We ran DFT-r2SCAN on an O atom (bonded to 2 In and 1 Ga; 2.92 Å from the defect) at interstitial H (charge +1; as a hydroxyl; nearest metals In at 2.5 Å, In at 2.5 Å, Zn at 2.6 Å, In at 2.7 Å and In at 2.7 Å) in low-density amorphous InGaZnO4 (4.75 g/cm³) (remark: not checked against measurements; a learned potential made the glass; without the cell's charged background, about 0.2 eV higher per unit of positive charge; with the core hole its sign may differ) and found that its ΔEB(O 1s, initial state) with respect to the pristine-film O average is 0.23 eV and its defect-induced initial-state shift in the O 1s binding energy of the same atom is 0.34 eV.